First-principles data

K2AgAuSeS [#8] | DFT-LDA (remark: doubtful) | energy of mixing from K2AgAuS2 and K2AgAuSe2 in the P-6m2 structure: 0.451 meV/atom